[DFT (r2SCAN)] CeWO5 (C2/c): calculated direct band gap = 1.52 eV, calculated SOC-corrected band gap = 1.47 eV
[hybrid DFT (HSE06)] monoclinic C7H16ClNO4 (P21): calculated direct band gap = 7.33 eV, calculated SOC-corrected band gap = 7.25 eV
[GW (G0W0@r²SCAN)] orthorhombic Rb2AgVS4 (Fddd): calculated direct band gap = 2.89 eV, renormalisation factor Z at the valence-band maximum = 0.74, quasiparticle residue at the bottom of the conduction band = 0.70, calculated SOC-corrected band gap = 2.80 eV, calculated lowest direct energy gap with spin–orbit effects = 2.89 eV
[hybrid DFT (HSE06)] orthorhombic Na3Ba2SrBiSb2 (Amm2): calculated direct band gap = 1.35 eV, calculated SOC-corrected band gap = 1.03 eV, calculated lowest direct energy gap with spin–orbit effects = 1.03 eV
[GW (G0W0@r²SCAN)] orthorhombic Ca2PdO4 (Pbam): calculated direct band gap = 2.79 eV, renormalisation factor Z at the valence-band maximum = 0.73, quasiparticle residue at the bottom of the conduction band = 0.74, calculated SOC-corrected band gap = 2.53 eV, calculated lowest direct energy gap with spin–orbit effects = 2.79 eV
[hybrid DFT (HSE06)] Co3(SeO3)3·H2O (P-1): calculated direct band gap = 4.34 eV
[hybrid DFT (HSE06)] orthorhombic MnAlF5 (Immm): calculated direct band gap = 6.03 eV
[hybrid DFT (HSE06)] rhombohedral Tl2ScInBr6 (R-3): calculated direct band gap = 2.96 eV, calculated SOC-corrected band gap = 2.76 eV, calculated lowest direct energy gap with spin–orbit effects = 2.85 eV
[hybrid DFT (HSE06)] trigonal CdCoIO6 (P312): calculated direct band gap = 3.63 eV, calculated SOC-corrected band gap = 3.22 eV, calculated lowest direct energy gap with spin–orbit effects = 3.62 eV
[hybrid DFT (HSE06)] trigonal Tl3Mg2ZnF9 (P-3m1): calculated direct band gap = 5.28 eV, calculated SOC-corrected band gap = 4.95 eV, calculated lowest direct energy gap with spin–orbit effects = 5.09 eV
[hybrid DFT (HSE06)] Na2Ag2CdBr6 (C2/m): calculated direct band gap = 3.43 eV, calculated SOC-corrected band gap = 3.17 eV
[hybrid DFT (HSE06)] orthorhombic BiInO4 (Cmmm): calculated direct band gap = 0.73 eV, calculated SOC-corrected band gap = 0.78 eV, calculated lowest direct energy gap with spin–orbit effects = 0.78 eV
[GW (G0W0@r²SCAN)] Ag3P11 (Cm): calculated direct band gap = 1.88 eV, renormalisation factor Z at the valence-band maximum = 0.77, quasiparticle residue at the bottom of the conduction band = 0.78, calculated SOC-corrected band gap = 1.47 eV, calculated lowest direct energy gap with spin–orbit effects = 1.88 eV
[hybrid DFT (HSE06)] monoclinic Ca2LaInTe4 (P2/m): calculated direct band gap = 0.78 eV, calculated SOC-corrected band gap = 0.22 eV, calculated lowest direct energy gap with spin–orbit effects = 0.76 eV
[hybrid DFT (HSE06)] monoclinic CsMoBr6 (C2/c): calculated direct band gap = 1.01 eV
[hybrid DFT (HSE06)] LaNdCu2O2S2 (P4mm) (remark: 4f levels left out): calculated direct band gap = 2.87 eV
[hybrid DFT (HSE06)] trigonal Ba6ZnMn2Cl6F12 (P-3): calculated direct band gap = 5.28 eV
[hybrid DFT (HSE06)] monoclinic RbSnBrF2 (P21/m): calculated direct band gap = 3.96 eV, calculated SOC-corrected band gap = 3.86 eV, calculated lowest direct energy gap with spin–orbit effects = 3.91 eV
[hybrid DFT (HSE06)] Tl3Ce2ScS6 (C2/m): calculated direct band gap = 2.44 eV
[hybrid DFT (HSE06)] triclinic C16H15Cl2NO2S (P-1): calculated direct band gap = 4.77 eV, calculated SOC-corrected band gap = 4.74 eV
[hybrid DFT (HSE06)] NASICON-type NaTi2(PO4)3: calculated direct band gap = 4.32 eV, calculated SOC-corrected band gap = 4.27 eV
[hybrid DFT (HSE06)] trigonal Cs3Ag2F9 (P-3m1): calculated direct band gap = 2.90 eV
[hybrid DFT (HSE06)] hexagonal Nd(ClO4)3 (P63/m) (remark: 4f levels left out): calculated direct band gap = 7.08 eV
[hybrid DFT (HSE06)] orthorhombic TlCuThTe3 (Cmcm): calculated direct band gap = 1.70 eV, calculated SOC-corrected band gap = 1.48 eV, calculated lowest direct energy gap with spin–orbit effects = 1.59 eV
[hybrid DFT (HSE06)] TlIn5Br6 (C2/m): calculated direct band gap = 1.72 eV, calculated SOC-corrected band gap = 1.66 eV, calculated lowest direct energy gap with spin–orbit effects = 1.66 eV
[r²SCAN+U] monoclinic PbCd2MnO6 (P21/c): calculated direct band gap = 1.34 eV, calculated SOC-corrected band gap = 1.28 eV
[hybrid DFT (HSE06)] monoclinic Ag2PdCr2S6 (C2/m): calculated direct band gap = 1.71 eV
[hybrid DFT (HSE06)] tetragonal Rb2PoCl4 (I4/mmm): calculated direct band gap = 3.05 eV, calculated SOC-corrected band gap = 3.35 eV, calculated lowest direct energy gap with spin–orbit effects = 3.43 eV
[GW (G0W0@r²SCAN)] monoclinic Sc4SeS5 (C2/m): calculated direct band gap = 1.51 eV, renormalisation factor Z at the valence-band maximum = 0.74, quasiparticle residue at the bottom of the conduction band = 0.75, calculated SOC-corrected band gap = 1.48 eV, calculated lowest direct energy gap with spin–orbit effects = 1.48 eV
[hybrid DFT (HSE06)] BaCrPuN4 (P-1): calculated direct band gap = 1.95 eV
[hybrid DFT (HSE06)] rhombohedral CaSnSe2 (R-3m): calculated direct band gap = 1.44 eV, calculated SOC-corrected band gap = 1.38 eV, calculated lowest direct energy gap with spin–orbit effects = 1.38 eV
[hybrid DFT (HSE06)] orthorhombic Li2AgTiF8 (Cmmm): calculated direct band gap = 3.04 eV